First-principles data

Compound & System & Method & Remark & Mean bond length ⟨r⟩ of the stretching bonds [Å] & Cartesian interatomic force constant along the bond [eV/Å²] \\
\hline
amorphous InGaZnO4 with 6.9 OH per nm² & band of the O-H stretch of OH bonded to Ga and In (one mode per cell) at the reacting site before the step O-SiH2(NEt2)* + H2O → O-SiH2(OH)* + HNEt2 (earlier: SiH2(NEt2)2 binds at O-H and loses NEt2 as HNEt2), 1.2 nm² cell & r²SCAN+rVV10 & one small patch, and a learned potential made the glass & 0.962 & 50.0 \\